Computed values

[PBEsol] Al3TiY2 (space group R-3m): formation energy per atom = -0.5 eV/atom
[r²SCAN+U] ilmenite-type MnCoO3: volume per atom = 10 Å^3/atom
[r2SCAN] NaBeF3 (space group P21): net spin moment = 0.0 Bohr magnetons per atom
[r²SCAN+rVV10] GaInI2 (space group Amm2): frequency of the softest optical mode at the Brillouin-zone center = -29 cm⁻¹, wavenumber of the highest vibrational mode at the Brillouin zone center with TO–LO splitting = 131 cm⁻¹
[r2SCAN] Ga3BO6 (space group Pna21): hole effective mass in the heaviest direction = 14.5 m0, separation ΔE between the top valence band and the next lower band at the hole band edge = 0.06 eV, smallest splitting between the lowest and next conduction bands near the conduction band minimum = 1.91 eV, closest approach in energy of the top valence band to the next lower band around the VBM = 0.00 eV, magnitude of the exchange splitting of the conduction band edge = 0.00 eV, abs(Ev↑ − Ev↓) = 0.00 eV
[r²SCAN+rVV10] betaII-lithium orthovanadate: net spin moment = 0.0 Bohr magnetons per atom
[HSE06] sodium sulphite (space group P-3): calculated minimum vertical gap between the valence and conduction bands = 6.72 eV
[PBEsol] Be4ReGe (space group F-43m): theoretical density = 8.36 g/cm^3, DOS(EF) = 0.42 per eV per atom
[r²SCAN+rVV10] Bi2Mg2Sr (space group P-3m1): DOS effective mass of electrons mde = 0.28 m0, electron effective mass in the lightest direction = 0.18 m0, largest principal value of the conduction-band effective mass tensor = 0.41 m0, vertical energy gap from the conduction band edge to the next band up = 0.37 eV, DOS effective mass md* for holes = 0.96 m0, smallest principal effective mass of holes = 0.42 m0
[r²SCAN, from the Fermi surface] D1a Ni4W: average plasma frequency = 3.26 eV
[r2SCAN] La3CaP2Te2 (space group R-3m): theoretical density = 5.29 g/cm^3, E_hull (compound itself excluded from the hull) = 5 meV atom⁻¹, E_coh = 5.05 eV/atom, DOS(EF) = 0.20 per eV per atom
[r²SCAN+rVV10, from the Fermi surface] Mo3Cs2Te3 (space group P-6m2): average plasma frequency = 1.96 eV